formula; symmetry; functional; result
KGdPdO₃ (potassium gadolinium palladium oxide); C2/m; DFT-r2SCAN; "absolute value of eQV_zz/h at the gadolinium nucleus 334 MHz; maximum gadolinium nuclear quadrupole resonance (NQR) frequency 178 MHz"
intermetallic CaMg₂Cu₃; P6₃/mmc; DFT-r2SCAN; "absolute value of eQV_zz/h at the magnesium nucleus 4.97 MHz; maximum magnesium nuclear quadrupole resonance (NQR) frequency 1.49 MHz"
SrPd8Ga4; I4/mmm; DFT-r2SCAN; "absolute value of eQV_zz/h at the gallium nucleus 25.7 MHz; maximum gallium nuclear quadrupole resonance (NQR) frequency 12.9 MHz"
Rb2CuTaTe4; Fddd; r²SCAN+rVV10; "absolute value of eQV_zz/h at the copper nucleus 7.84 MHz; maximum copper nuclear quadrupole resonance (NQR) frequency 3.97 MHz; main component Vzz of the EFG tensor at Ta -9.19 ×10²¹ V/m²; electric field gradient asymmetry η at the tantalum nucleus 0.40; absolute value of eQV_zz/h at the tantalum nucleus 705 MHz; maximum tantalum nuclear quadrupole resonance (NQR) frequency 149 MHz"
Ti₄RhC₂S; P6̄m2; DFT-r2SCAN; "absolute value of eQV_zz/h at the sulfur nucleus 4.87 MHz; maximum sulfur nuclear quadrupole resonance (NQR) frequency 2.43 MHz"
intermetallic ZrNiAl₃; Pnma; DFT-r2SCAN; "absolute value of eQV_zz/h at the nickel nucleus 10.9 MHz; maximum nickel nuclear quadrupole resonance (NQR) frequency 5.51 MHz"
Sc2MgInC; P4/mmm; DFT-r2SCAN; "absolute value of eQV_zz/h at the magnesium nucleus 15.1 MHz; maximum magnesium nuclear quadrupole resonance (NQR) frequency 4.54 MHz; main component Vzz of the EFG tensor at In -8.83 ×10²¹ V/m²; electric field gradient asymmetry η at the indium nucleus 0.00; absolute value of eQV_zz/h at the indium nucleus 165 MHz; maximum indium nuclear quadrupole resonance (NQR) frequency 27.5 MHz"
SrAu3Be; P4/nmm; DFT-r2SCAN; "absolute value of eQV_zz/h at the beryllium nucleus 0.375 MHz; maximum beryllium nuclear quadrupole resonance (NQR) frequency 0.187 MHz"
C₉H₆INO; P2₁/c; r²SCAN+rVV10; "absolute value of eQV_zz/h at the nitrogen nucleus 1.73 MHz; maximum nitrogen nuclear quadrupole resonance (NQR) frequency 1.48 MHz; main component Vzz of the EFG tensor at I 123 ×10²¹ V/m²; electric field gradient asymmetry η at the iodine nucleus 0.18; absolute value of eQV_zz/h at the iodine nucleus 2054 MHz; maximum iodine nuclear quadrupole resonance (NQR) frequency 612 MHz"
Cd(SH)Cl; Pmn21; DFT-r2SCAN; "absolute value of eQV_zz/h at the chlorine nucleus 16.1 MHz; maximum chlorine nuclear quadrupole resonance (NQR) frequency 8.27 MHz"
K2Ge(OH)6; R-3; DFT-r2SCAN; "absolute value of eQV_zz/h at the germanium nucleus 5.89 MHz; maximum germanium nuclear quadrupole resonance (NQR) frequency 0.981 MHz; main component Vzz of the EFG tensor at O 11.6 ×10²¹ V/m²; electric field gradient asymmetry η at the oxygen nucleus 0.90; absolute value of eQV_zz/h at the oxygen nucleus 7.17 MHz; maximum oxygen nuclear quadrupole resonance (NQR) frequency 1.93 MHz"
Ni₈AlB₂ (nickel aluminum boride); C2/m; DFT-r2SCAN; "absolute value of eQV_zz/h at the boron nucleus 0.359 MHz; maximum boron nuclear quadrupole resonance (NQR) frequency 0.190 MHz"
CsRb2MoCl6; Pmmn; r²SCAN+U+rVV10; "absolute value of eQV_zz/h at the rubidium nucleus 8.57 MHz; maximum rubidium nuclear quadrupole resonance (NQR) frequency 4.68 MHz; main component Vzz of the EFG tensor at Mo -0.25 ×10²¹ V/m²; electric field gradient asymmetry η at the molybdenum nucleus 0.27; absolute value of eQV_zz/h at the molybdenum nucleus 0.131 MHz; maximum molybdenum nuclear quadrupole resonance (NQR) frequency 0.039 MHz"
C₁₃H₁₈ClNO₂; P1̄; r²SCAN+rVV10; "absolute value of eQV_zz/h at the chlorine nucleus 68.3 MHz; maximum chlorine nuclear quadrupole resonance (NQR) frequency 34.2 MHz"
HfZr₂CoRh₂Al₃; Amm2; DFT-r2SCAN; "absolute value of eQV_zz/h at the zirconium nucleus 13.4 MHz; maximum zirconium nuclear quadrupole resonance (NQR) frequency 3.99 MHz; main component Vzz of the EFG tensor at Co 5.20 ×10²¹ V/m²; electric field gradient asymmetry η at the cobalt nucleus 0.18; absolute value of eQV_zz/h at the cobalt nucleus 52.8 MHz; maximum cobalt nuclear quadrupole resonance (NQR) frequency 11.3 MHz"
Ca₄In₂N (calcium indium nitride); I4₁/amd; DFT-r2SCAN; "absolute value of eQV_zz/h at the nitrogen nucleus 0.444 MHz; maximum nitrogen nuclear quadrupole resonance (NQR) frequency 0.333 MHz"
SrCoF₆ (strontium cobalt fluoride); R3̄; r²SCAN+U; "absolute value of eQV_zz/h at the cobalt nucleus 149 MHz; maximum cobalt nuclear quadrupole resonance (NQR) frequency 31.9 MHz; main component Vzz of the EFG tensor at F 18.0 ×10²¹ V/m²; electric field gradient asymmetry η at the fluorine nucleus 0.05"
Ba₂Pd₆BiSb (barium palladium bismuth antimonide); C2/m; r²SCAN+rVV10; "absolute value of eQV_zz/h at the bismuth nucleus 280 MHz; maximum bismuth nuclear quadrupole resonance (NQR) frequency 45.8 MHz; main component Vzz of the EFG tensor at Sb 11.8 ×10²¹ V/m²; electric field gradient asymmetry η at the antimony nucleus 0.09; absolute value of eQV_zz/h at the antimony nucleus 155 MHz; maximum antimony nuclear quadrupole resonance (NQR) frequency 46.5 MHz"
Fe3Ni2Pd; Cmmm; DFT-r2SCAN; "absolute value of eQV_zz/h at the palladium nucleus 6.48 MHz; maximum palladium nuclear quadrupole resonance (NQR) frequency 1.81 MHz"
Ba₂Cu₂S₃ (barium copper sulfide); C2/m; r²SCAN+rVV10; "absolute value of eQV_zz/h at the copper nucleus 57.1 MHz; maximum copper nuclear quadrupole resonance (NQR) frequency 28.6 MHz"
CuMgF5; C2/c; DFT-r2SCAN; "absolute value of eQV_zz/h at the magnesium nucleus 10.5 MHz; maximum magnesium nuclear quadrupole resonance (NQR) frequency 3.15 MHz"
C₁₆H₁₃ClFN₃O₂S; P1̄; r²SCAN+rVV10; "absolute value of eQV_zz/h at the chlorine nucleus 75.3 MHz; maximum chlorine nuclear quadrupole resonance (NQR) frequency 37.7 MHz; main component Vzz of the EFG tensor at F 27.4 ×10²¹ V/m²; electric field gradient asymmetry η at the fluorine nucleus 0.17"
C₁₉H₁₀AuClF₄NPS; P1̄; r²SCAN+rVV10; "absolute value of eQV_zz/h at the chlorine nucleus 30.6 MHz; maximum chlorine nuclear quadrupole resonance (NQR) frequency 15.3 MHz"
LaZnF₅ (lanthanum zinc fluoride); C2/c; DFT-r2SCAN; "absolute value of eQV_zz/h at the zinc nucleus 14.2 MHz; maximum zinc nuclear quadrupole resonance (NQR) frequency 4.05 MHz"
MgI₂·8H₂O; Cmce; r²SCAN+rVV10; "absolute value of eQV_zz/h at the iodine nucleus 121 MHz; maximum iodine nuclear quadrupole resonance (NQR) frequency 36.3 MHz"
LiBa₃US₆ (lithium barium uranium sulfide); R3̄c; r²SCAN+rVV10; "absolute value of eQV_zz/h at the barium nucleus 33.4 MHz; maximum barium nuclear quadrupole resonance (NQR) frequency 18.8 MHz; main component Vzz of the EFG tensor at S -1.27 ×10²¹ V/m²; electric field gradient asymmetry η at the sulfur nucleus 0.19; absolute value of eQV_zz/h at the sulfur nucleus 2.13 MHz; maximum sulfur nuclear quadrupole resonance (NQR) frequency 1.07 MHz"
intermetallic HfZrPt₄Al₂; P6̄m2; DFT-r2SCAN; "absolute value of eQV_zz/h at the zirconium nucleus 35.7 MHz; maximum zirconium nuclear quadrupole resonance (NQR) frequency 10.7 MHz; main component Vzz of the EFG tensor at Al 4.06 ×10²¹ V/m²; electric field gradient asymmetry η at the aluminum nucleus 0.00; absolute value of eQV_zz/h at the aluminum nucleus 14.4 MHz; maximum aluminum nuclear quadrupole resonance (NQR) frequency 4.31 MHz"
intermetallic Mg₂Cu₃In; P6₃/mmc; DFT-r2SCAN; "absolute value of eQV_zz/h at the copper nucleus 20.1 MHz; maximum copper nuclear quadrupole resonance (NQR) frequency 10.3 MHz; main component Vzz of the EFG tensor at In -7.66 ×10²¹ V/m²; electric field gradient asymmetry η at the indium nucleus 0.00; absolute value of eQV_zz/h at the indium nucleus 143 MHz; maximum indium nuclear quadrupole resonance (NQR) frequency 23.8 MHz"
Li₄CoH₆ (lithium cobalt hydride); P4/mnc; DFT-r2SCAN; "absolute value of eQV_zz/h at the cobalt nucleus 4.91 MHz; maximum cobalt nuclear quadrupole resonance (NQR) frequency 1.05 MHz"
intermetallic Sc₄TiAl₃; P4/mmm; DFT-r2SCAN; "absolute value of eQV_zz/h at the titanium nucleus 0.403 MHz; maximum titanium nuclear quadrupole resonance (NQR) frequency 0.086 MHz"
indium monobromide (InBr); Cmcm; r²SCAN+rVV10; "absolute value of eQV_zz/h at the bromine nucleus 5.75 MHz; maximum bromine nuclear quadrupole resonance (NQR) frequency 2.90 MHz"
MnOSe; Pnma; r²SCAN+rVV10; "absolute value of eQV_zz/h at the oxygen nucleus 2.00 MHz; maximum oxygen nuclear quadrupole resonance (NQR) frequency 0.598 MHz; main component Vzz of the EFG tensor at Se 8.52 ×10²¹ V/m²; electric field gradient asymmetry η at the selenium nucleus 0.63"